{"compound": "amorphous HfO2 with 6.7 OH per nm²", "system": "surface Hf atom (bonded to 7 O, and to O of the adsorbate; 2.5 Å below the adsorbate-free surface's top heavy atom) beside intact adsorbed Si(OEt)4, coverage 0.84 per nm²", "method": "r²SCAN ΔSCF on r²SCAN+rVV10 geometries", "remark": "its lab check passed, but had no case like this; one small patch, and a learned potential made the glass; its calibration, in a metal, may not carry over; a bond of the surface opens; less sure for a transition metal in a compound", "Hf 4f7/2 binding energy (referenced to the vacuum level of the adsorbate-free surface, calibrated to one measured line) [eV]": 21.09}